Calculated properties

Y3Co2Ni [P4/mmm]
functional: r2SCAN
site moments (Co): 1.39 μB
site moments (Ni): 0.13 μB

TlCoCrF6 [Cm]
functional: r2SCAN+U
site moments (Co): 2.64 μB

La3MnBi5 [P63/mcm]
functional: r2SCAN+rVV10
site moments (Mn): 4.16 μB

Sr2Ni9Ga [Cmmm]
functional: r2SCAN
site moments (Sr): -0.03 μB

Zr3Fe5Co3Al [R3m]
functional: r2SCAN
site moments (Co): 1.51 μB
site moments (Al): -0.10 μB

BaNi3Ag2 [P6/mmm]
functional: r2SCAN
site moments (Ni): 0.40 μB

Rb2KPuCl6 [P21/c]
functional: r2SCAN+U
site moments (Pu): 4.71 μB

Fe2Pd8Ag [C2/m]
functional: r2SCAN
site moments (Fe): 3.53 μB

Mg30CrVO32 [P4/mmm]
functional: r2SCAN+U
site moments (Cr): 3.11 μB
site moments (V): -2.23 μB

Ti4MnRh5 [P4/mmm]
functional: r2SCAN
site moments (Mn): 4.07 μB

Y12Fe6Sn [Im-3]
functional: r2SCAN
site moments (Y): -0.14 μB
site moments (Fe): 2.24 μB
site moments (Sn): 0.03 μB

Sc3C2 [R-3c]
functional: r2SCAN
site moments (Sc): 0.09 μB

Sc2AgC [R-3m]
functional: r2SCAN
site moments (Sc): 0.14 μB
site moments (Ag): 0.09 μB

Na2CaNpCl8 [P2/m]
functional: r2SCAN+U
site moments (Np): 2.87 μB

K2PuHfSe4 [P2/m]
functional: r2SCAN+rVV10
site moments (Pu): 5.05 μB
site moments (Hf): 0.16 μB

Fe5Rh4Pd [P4/mmm]
functional: r2SCAN
site moments (Pd): 0.32 μB

CaY2RhO6 [P21/c]
functional: r2SCAN
site moments (Rh): 0.54 μB

NaV(AsO4)(CO3) [P21]
functional: r2SCAN+U
site moments (V): 0.78 μB

Hf6Co7Ga16 [Fm-3m]
functional: r2SCAN
site moments (Hf): 0.09 μB

Tl2CeP2S7 [P21/c]
functional: r2SCAN+rVV10
site moments (Ce): 0.99 μB

MnPd7 [Cmmm]
functional: r2SCAN
site moments (Mn): 4.20 μB

AgAl2O(BO3)2 [C2]
functional: r2SCAN
site moments (Ag): 0.48 μB

TiV3Sb2(PO4)6 [P1]
functional: r2SCAN+U
site moments (Ti): 0.70 μB

Fe13Si3 [Pm-3m]
functional: r2SCAN
site moments (Si): -0.10 μB